Simulation summary

## Y$_5$Ir$_4$Ge$_{10}$ (space group P4/mbm)
DFT-r2SCAN results
modulus of elasticity in shear: 59.8 GPa
Young's modulus: 155 GPa
Poisson ratio: 0.30
ρ$_{calc}$: 8.86 g/cm3
bulk modulus −V(∂P/∂V): 126 GPa
elastic anisotropy index Aᵁ: 0.29

## SrAgZnGa$_2$ (space group I-4m2)
DFT-r2SCAN results
modulus of elasticity in shear: 27.6 GPa
Young's modulus: 72.0 GPa
Poisson ratio: 0.30
ρ$_{calc}$: 6.32 g/cm3
bulk modulus −V(∂P/∂V): 60.8 GPa
elastic anisotropy index Aᵁ: 0.46